First-principles data

Task: estimate the PBEsol result for W4Fe (space group I4/m) (on the lattice of Cr4Fe).
Answer: net moment 0.17 μB per atom

Q: What does LDA give for PtNiF2 (space group R-3m) (+2.4% biaxial strain in the (0001) plane)?
A: The net moment is 0.49 μB per atom.

Task: estimate the HSE06 result for Na2CdSiSeS3 (space group Cmm2).
Answer: energy relative to the Cm order 1.468 meV/atom

Task: estimate the HSE06 result for SrIn (space group R-3m) (started as R-3m).
Answer: elastic Debye temperature 181.3 K

Q: What does r2SCAN+rVV10 give for MgHfPb2O6 (space group F-43m)?
A: The mean electron mass is 0.41 electron masses.

Q: What does r²SCAN give for WMo2SiN2 (space group P4mm)?
A: The density is 10.13 g/cm³, the mean distance to the nearest neighbour is 2.212 Å, the lattice constant a is 2.888 Å and the lattice constant c is 8.486 Å.

Task: estimate the PBEsol result for RuCoPt2Al6 (space group P3m1).
Answer: bulk modulus 159 GPa

Task: estimate the PBEsol result for ordered MnCo2Si0.5Ge0.5 (space group P4/mmm).
Answer: volume 11.0 Å³ per atom

Q: What does r²SCAN give for CaInF6 (space group Fm-3m) (-3% biaxial strain in the (001) plane)?
A: The mean in-plane stress, positive in tension is -5.147 GPa.

Q: What does HSE06 give for In4P2BiSb (space group Pm) (Pm order with 83% unlike pairs) (remark: doubtful: it includes the strain energy of another functional's geometry)?
A: The energy relative to the Pmm2 order is 2.187 meV/atom.

Q: What does SevenNet-0 (machine-learned potential) give for WCrNi6 (space group Pmm2) (+1% uniaxial strain along [010])?
A: The volume is 11.5 Å³ per atom.

Q: What does vdW-DF-C09 give for La2FePdGe4 (space group Amm2) (spins ferromagnetic) (remark: doubtful: it includes the strain energy of another functional's geometry)?
A: The energy of formation is -0.69 eV per atom.

Q: What does LDA (VWN) give for NbS (space group P-6m2) (+1.5% uniaxial strain along [1-100])?
A: The density of states within about 0.2 eV of the Fermi level is 0.632 states/eV per atom and the mean Fermi velocity is 5.540 10⁵ m/s.

Task: estimate the r²SCAN result for MgV2S4 (space group Pnnm) (on the lattice of MgNb2S4) (remark: doubtful: the gap is so narrow that the bands may be inverted).
Answer: mean electron mass 0.86 electron masses

Q: What does vdW-DF2 give for MnCu4Hg5 (space group P4/mmm) (-2.4% biaxial strain in the (001) plane)?
A: The density of states within about 0.2 eV of the Fermi level is 0.392 states/eV per atom, the spin polarisation near the Fermi level is -26.38 % and the largest spin moment on one atom is 3.757 μB.

Task: estimate the r²SCAN result for Sc2PdGa2 (space group P4/mbm).
Answer: elastic constant C33 147.9 GPa, elastic constant C44 73.90 GPa and Poisson's ratio (Hill average) 0.288